Computed values

1. Na2HgSnSe4 in I-4, substitutional In on the Hg site, 1 of 4 replaced: PBEsol+D3 (remark: doubtful: it includes the strain energy of another functional's geometry) substitution energy 0.00 eV
2. Ti2S3 in R-3, substitutional Cl on the S site, 1 of 18 replaced: HSE substitution energy 0.19 eV
3. L12 Fe3Pt in Pm-3m, substitutional Cu on the Fe site, 1 of 24 replaced: r²SCAN (remark: doubtful: the cells may differ in a second way, such as a distortion that only some of them made, so their differences needn't come from the stated change) substitution energy -0.13 eV
4. Ta5Si3 in Fmmm, substitutional Sn on the Si site (site 1 of 3), 1 of 12 replaced: r2SCAN+rVV10 (remark: doubtful: it includes the strain energy of another functional's geometry) substitution energy 1.62 eV
5. Ga6AlSb7 in Cm, substitutional Pb on the Ga site (site 2 of 6), 1 of 18 replaced: r2SCAN+rVV10 (remark: doubtful) substitution energy 1.27 eV
6. Ti4VGe3 in C2/c, substitutional Mn on the vanadium site, 1 of 4 replaced: HSE substitution energy 2.33 eV
7. Nb6RuAu in Pm-3, substitutional Ag on the Au site, 1 of 4 replaced: SevenNet-0 (machine-learned potential) substitution energy 1.52 eV
8. VWGeSi3 in Amm2, substitutional Fe on the W site, 1 of 6 replaced: r2SCAN+rVV10 substitution energy 1.05 eV